First-principles data

- Ge2Si5C5 (P3m1), neutral Ge vacancy (3-fold site), vs. pure elements, 48 atoms/cell: DFT (PBEsol) formation energy 5.56 eV